Simulation summary

| Compound | Symmetry | Functional | Elastic constant (C44) [GPa] | Elastic constant (C55) [GPa] | Elastic constant (C66) [GPa] |
|---|---|---|---|---|---|
| Ca2 P4 Ru1 | #61 | r2SCAN meta-GGA | 37.7 | 35.5 | 63.8 |